DFT results

perfect crystal of L12 Al3Sc, 0 K tension perpendicular to (210), fixed in-plane lattice, zero shear, smallest oriented cell, no slip possible; r²SCAN (remark: not checked against measurements); σ_ideal (peak normal tensile stress): 17.1 GPa
Ge(100)-(2×1) with one SH and one H on each dimer, all SH on the same side of the dimer row, etch step (*Ge)2(*GeH)Ge(SH) + HF(g) + H2O(g) → (*Ge)2(*GeH)GeF + H2O(g) + H2S(g) (HF replacing SH, with H2O as the proton's relay), site Ge starting with bonds to S at 2.26 Å and to Ge at 2.45, 2.46, 2.50 Å, 1.28 nm² cell; r2SCAN+rVV10; lower bound on the magnitude of the transition-state imaginary frequency: 309 cm^-1
(CH3)3CNH2* dissociation to CH3C(CH2)(CH3)NH2* + H* on Cl/Ir(111) with 6.8 Cl atoms/nm², cell cross-section 1.03 nm^2; harmonic transition-state theory on RPBE//rev-vdW-DF2 (remark: may be too fast, as any rise to the separated fragments isn't counted; the reactant is unbound in this method, so this means little); log10 kf(200 °C) in s⁻¹: 4.5; log10 kf(300 °C) in s⁻¹: 5.9; log10 kf(400 °C) in s⁻¹: 6.9
pristine InAs(110) surface, etch step *InCl2 + Cl2(g) → *InCl2-Cl + Cl (on 1 As) (Cl2 splitting its Cl-Cl bond; once the site has reacted with 2 Cl2), 1.57 nm^2 surface supercell; r2SCAN+rVV10 (remark: not checked against measurements; a higher saddle may lie on the way; a lower path may exist; other bonds change too; the product isn't quite the equation's; the saddle covers only a later part of the step; the saddle covers only part of the step; the saddle may be that of another motion); transition-state energy relative to the final state, ETS − EFS: 1.76 eV
monoclinic (P21/c) HfO2 with Al on 6.25% of the cation sites and W on 3.12% of the cation sites, stress-free, one quasi-random Hf29Al2WO64 cell; PBEsol; tr(ε^S)/3 (static, relative): 18.8; lowest eigenvalue of the clamped static dielectric tensor: 15.5; intermediate principal value of the clamped static dielectric tensor: 19.5; greatest principal value of the static relative permittivity tensor at zero strain change: 21.5
amorphous In-Ga-Zn oxide (In:Ga:Zn = 5:1:6), In atom (neighbours O at 1.99, 2.03, 2.07 and 2.16 Å; nearest metal Zn at 3.16 Å; 2.38 Å from the defect) at an O vacancy (charge +2; the missing O was bonded to 3 In and 1 Ga; nearest metals In at 2.4 Å, In at 2.5 Å, Ga at 2.6 Å, In at 2.8 Å and Zn at 3.4 Å); HSE06 ΔSCF on r2SCAN geometries (remark: not checked against measurements; a learned potential made the glass; without the cell's charged background, about 0.2 eV higher per unit of positive charge); ΔBE(In 3d) relative to the In mean in the defect-free film: 0.17 eV
(0001) surface of α-Al2O3, hydroxylated with 15.3 bridging OH per nm², reaction O-H* + TaF5 → O-TaF4* + HF (first ligand exchange), slab area 1.37 nm² per cell; r2SCAN+rVV10; slab HOMO energy vs. vacuum before reaction: -5.57 eV; pre-reaction slab LUMO (vs. vacuum): -0.59 eV; transition-state shift in the cell's outward dipole with respect to the surface before the reaction step: -1.21 e Å
five-coordinate site of α-AlF3(01-12), reaction Al* + NMe3(g) → Al(NMe3)* at a top Al atom (originally bonded to 5 F), 1.92 nm^2 surface supercell; ωB97M-V//r2SCAN+rVV10 (remark: not checked against measurements); reaction energy of ligand uptake: -1.89 eV
β-phase Si3N4(0001), clean and reconstructed, one impact of a neutral 50 eV Ar atom, at normal incidence, lateral offsets 0.67 Å from N (0.5 Å down from the top) and 1.64 Å from Si (0.9 Å down from the top), surface at 0 K, at F_max on the projectile; r2SCAN+rVV10 on r2SCAN geometries (remark: not checked against measurements; one trajectory, not a mean); system potential energy measured from that of the unperturbed target and the free projectile: 9.68 eV
CH3CH2CH2 on Al-terminated NiAl(100); rev-vdW-DF2 (remark: this method missed its lab check); formation energy relative to CH4(g) and H2(g): 0.98 eV
an extra Be atom in amorphous Ta75Si25, relaxed from the largest voids, mean over sites; RPBE on r2SCAN geometries (remark: the same calculation in r2SCAN missed its lab check; a learned potential made the glass; single hops understate the barrier to diffusion); Em of the easiest single hop: 1.12 eV; solution energy at the transition state of the lowest-barrier hop (bulk Be reference): 1.24 eV
MgO [Fm-3m], Tc on Mg's site, net spin 3 μB at charge +2 and 2 μB at charge +1; HISS; ΔQ (+2/+1): 1.06 amu^½ Å; maximum displacement of any atom between the q = +2 and q = +1 geometries: 0.10 Å
transition state in the aqueous oxidation of the Ge-H bond of Ge(SiH3)3-H (a cluster model of SiGe) by H2SO5, 3 further explicit waters, etchant at 1 mol/L, its parts already together, one-step oxidation; at this point: Ge-O forms, H-O forms, Ge-H breaks, O-O breaks and 2 H transfers; ωB97M-V/SMD//B3LYP-D4 (remark: probably too high, as this functional overestimates saddles with a long O-O bond); WBI(Ge–H_leaving): 0.70; IAO charge on the central Ge atom: -0.09 e; leaving H atom charge (IAO): 0.03 e; Wiberg bond index of the forming Ge–O bond: 0.10
amorphous SiO2 on amorphous InGaZnO4 (model 2), O vacancy with added 2 H (charge +4; 0.2 Å into the amorphous SiO2 from the interface; nearest its centre are H at 0.9 Å, O at 1.7 Å and O at 1.8 Å) in a stack; PBEsol on HSE06 geometries (remark: atoms' shifts narrowly missed their lab check; one small model of the interface; atoms move off their sites; the passivant doesn't stay bonded at the defect); initial-state O 1s BE shift due to the defect for the atom with the lower of 2 distinct values 3.2 Å from its center: 1.22 eV; initial-state O 1s core-electron binding energy shift (ΔCEBE) induced by the defect on one atom lying 3.2 Å from its centre, the higher in value of 2 classes at that radius: 2.27 eV; defect-induced In 3d BE shift in the initial-state approximation (one atom, 3.2 Å from the defect center): 1.43 eV; defect-induced O 1s BE shift in the initial-state approximation (one atom, 3.4 Å from the defect center): 1.23 eV; defect-induced Si 2p BE shift in the initial-state approximation (one atom, 3.4 Å from the defect center): 1.07 eV; defect-induced O 1s BE shift in the initial-state approximation (one atom, 3.9 Å from the defect center): 1.44 eV
cleavage of EtCp from Al(CH3CH(CH2)CH3)2(EtCp)*, giving adsorbed Al(CH3CH(CH2)CH3)2* and EtCp*, on Al/Ru-terminated RuAl(110); rev-vdW-DF2 (remark: this method missed its lab check); TS energy vs. gas-phase reactant: -3.33 eV
Al2Te3/Al2Te3 bilayer with α-In2Se3-type layers, octahedral sides outward and stacking sequence AcBbA BcCaB, sites labeled bottom to top, uppercase for anions and lowercase for cations; optB86b-vdW (remark: not checked against measurements); potential step (top vacuum minus bottom vacuum): -18.2 mV; interlayer shear mode frequency in the rigid-layer approximation: 11.8 cm^-1; rigid-layer breathing mode frequency: 21.0 cm^-1; difference in mean electrostatic potential at the atomic sites (upper layer minus lower): -22.1 mV
a bilayer of PtSSe (Se-Pt-S from the bottom) on GaS sliding from AbbA BcA to AbbA CaB stacking, sites lettered from the bottom, anions in capitals, strained to a common lattice; optB86b-vdW (remark: not checked against measurements); lattice constant a: 3.608 Å; change in the potential step ΔV = V(vacuum above) − V(vacuum below): 90.1 mV; switchable 2D polarization (half the absolute change in out-of-plane dipole moment per unit area): 0.399 pC/m
SiO2(101) (α-cristobalite) with 4.9 Si-H per nm², C atom (in C2H5O2; bonded to H, 2 O and C) of reacted acetic acid (turned into C2H5O2 (with H from the slab, on Si)), coverage 0.61 × 10¹⁴ cm⁻²; PBEsol ΔSCF on r2SCAN+rVV10 geometries (remark: its lab check passed, but had no case like this; other products may be lower); BE(C 1s) relative to E_vac of the surface prior to adsorption (single-line experimental calibration): 293.49 eV
Si(111), with one H on each top Si atom, after 5.2 exchanges per nm² of H for Cl, one impact of a neutral 25 eV Ar atom, incident along the normal, aimed at a point 0.1 Å from the highest Si atom, on a line that passes 0.10 Å from H 1.5 Å above the top and 0.10 Å from Si at the top, slab at 0 K, depths below the host's highest atom, negative above it; r2SCAN molecular dynamics (remark: one trajectory, not a mean); projectile KE after 1.2 fs: 25.02 eV; projectile KE after 7.1 fs: 24.92 eV; projectile KE after 13 fs: 23.99 eV; projectile KE after 19 fs: 19.70 eV; projectile KE after 22.2 fs: 15.24 eV; projectile KE after 26.2 fs: 11.51 eV
short-circuited Pd(001)/PbZr0.5Ti0.5O3(001)/Pd(001) capacitor with a tetragonal P4mm film, N = 17 cation layers, PbO terminating layer, chemically ordered alloy, fcc Pd in-plane strained to the film, one domain; PBEsol on r2SCAN+rVV10 geometries (remark: the same calculation in HSE06 missed its lab check; an interface reacted); electron injection barrier at the electrode from which the polarization points away: 1.56 eV; Φn (P pointing toward the interface): 1.78 eV; depth of the valence-band maximum below the electrode Fermi level (P away from the interface): 0.83 eV; φBp at the interface where P points from the film into the electrode: 0.61 eV
ferroelectric Pca2_1 HfO2(001) film sandwiched between W(110) electrodes under short-circuit conditions, 8 cation planes thick, bcc W strained to fit the film, abrupt single-domain model, polarization counted from cubic fluorite, with 1/2 O added and 1/2 H added for each outermost cation at its top interface, polarized away from the top interface, at the interface that the polarization points away from; r2SCAN+rVV10 (remark: not checked against measurements); out-of-plane separation Δz between the film's outermost cations and the electrode's terminating plane: 3.02 Å; rumpling of the electrode's first atomic plane: 0.35 Å; Q_Bader/A of the electrode's nearer half: 8.10 e/nm²; mean H Bader charge (outermost H sites of the film): -0.48 e; mean O Bader charge (outermost O sites of the film): -1.22 e; maximum height of the film's H atoms above its outermost cation plane: 1.69 Å
ZnTe [F-43m], vacancy on Te's site, charge +2; PBEsol (remark: a lower structure may have been missed; this charge state may not be the stable one); radial distance r from the vacancy site to each of the 4 nearest Zn atoms: 3.25 Å
RP-phase Sr5Ti4O13 with 2 Ca_Sr per 2 f.u., lowest arrangement found, stress-free, space group Cc; r2SCAN+rVV10 (remark: not checked against measurements); effective coordination number (ECoN) of Ca: 6.5; maximum atomic displacement of Ca relative to its ideal position: 0.19 Å; average bond length at the Ti sites: 1.951 Å; minimum bond length around Ti: 1.895 Å; effective coordination number (ECoN) of Ti: 5.9; maximum atomic displacement of Ti relative to its ideal position: 0.15 Å
C interstitial near the nitrided SiO2–4H-SiC(11-20) interface, 2.3 Å into the 4H-SiC from interface 2, bonded to 1 C + 1 N + 1 Si at charge +2, bonded to 4 Si at charge -1; TASK (remark: one site in one model; shallow levels aren't counted; the defect moves or rebonds away from this site; its depth differs with its charge); stable charge state at the VBM of 4H-SiC: 1 e; equilibrium defect charge with EF aligned to the bottom of the conduction band of 4H-SiC: -1 e
splitting of Co(CH2CCH2)(CO)* into co-products Co(CO)* and CH2CCH2* on the (0001) face of cobalt; harmonic transition-state theory on optB88-vdW//rev-vdW-DF2 (remark: the same calculation in rev-vdW-DF2 missed its lab check on barriers; a ligand is bound by another atom than usual; the program warned about an electronic state; the saddle has no imaginary mode on a rigid slab); log10(k_rev/s⁻¹) at 300 °C, per site at unit coverages: 12.2
adsorbed Pt(CH3)(CO)2 on Pt(111); r2SCAN+rVV10//rev-vdW-DF2 (remark: the same calculation in rev-vdW-DF2 missed its lab check; a ligand is bound by another atom than usual); reaction energy to form it from solid platinum and gaseous CH4, H2O and H2: 3.24 eV
clean Ta(110) surface, surface Ta atom (bonded to 10 Ta, and to Cl of the adsorbate; level with the adsorbate-free surface's top heavy atom; one of 5 alike) beside the adsorbed product of the step WCl5 → WCl4* + Cl*, coverage 0.81 × 10¹⁴ cm⁻²; r2SCAN ΔSCF on r2SCAN+rVV10 geometries (remark: its lab check passed, but had no case like this; the product may have lower forms); Ta 4f7/2 binding energy (referenced to the Fermi level, calibrated to one measured line): 21.99 eV; ΔBE(Ta 4f7/2) vs. the substrate peak: 0.42 eV; initial-state component of the Ta 4f7/2 binding energy shift with respect to the substrate line: 0.55 eV; final-state (screening) contribution to the Ta 4f7/2 binding energy shift from the substrate line: -0.13 eV
SiH3CH3 adsorbed on Si-terminated Mo3Si(110) precovered with 17.7 F per nm², 1.35 nm² cell; optB88-vdW//rev-vdW-DF2 (remark: the same calculation in rev-vdW-DF2 missed its lab check on clean surfaces; the surface itself rearranges; it binds differently on the clean surface); change in adsorbate binding energy from the clean surface (positive = weakened, negative = strengthened): 0.93 eV
oxygen vacancy occupied by two hydrogen atoms in low-density amorphous InGaZnO4 (4.75 g/cm³), site-averaged; DD-PBE0 (remark: a learned potential made the glass; not checked against measurements); transition level (0/2+) below Ec: 0.51 eV
non-crystalline In-Ga oxide of metal composition In:Ga = 1:5, O atom (of a hydroxyl; neighbours Ga at 1.88 Å (which has 5 O), Ga at 1.95 Å (4 O); H at 0.993 Å; 0.99 Å from the defect) at an O vacancy with two H 4.0 and 5.8 Å away (charge +2; as one H on metal and a hydroxyl; the missing O was bonded to 3 Ga; the metals nearest to the vacant site are Ga at 2.1 Å, Ga at 2.2 Å, Ga at 2.6 Å, Ga at 2.8 Å and Ga at 3.0 Å); r²SCAN (remark: such values missed their lab check; a learned potential made the glass; includes a lasting rearrangement of the glass; the sign means little, as η is near 1); ¹⁷O C_Q: 4.88 MHz; electric field gradient asymmetry parameter: 0.92
C [Fd-3m, No. 227], Be_C–Be_C pair, q = 0, S = 1, approx. C3v; r2SCAN on HSE06 geometries (remark: such values missed their lab check; not corrected for spin contamination); spin-spin contribution to the zero-field splitting D: 1423 MHz; spin-spin ZFS parameter abs(ESS): 0.00 MHz
the gas-phase dissociation Y(NEtMe)2(OH) → Y(NEtMe)(OH) + NEtMe; PBE0-D3(BJ)//ωB97X-D3(BJ) (remark: not checked against measurements); bond dissociation energy (BDE) at 0 K: 3.32 eV